Simulation summary

AlSiCN in P3m1, #156 (-1.6% uniaxial strain parallel to [11-20]) was studied in DFT (LDA), where its E_strained − E_unstrained equals 3.455 meV per atom and its axial stress under uniaxial loading (tensile positive) equals -6.855 GPa.
Within DFT (LDA), Ca2SnSe2S in Imm2 (+2.25% biaxial strain in the (001) plane) is found to have an E_strained − E_unstrained of 8.640 meV per atom and a mean biaxial stress (tension positive) of 2.447 GPa.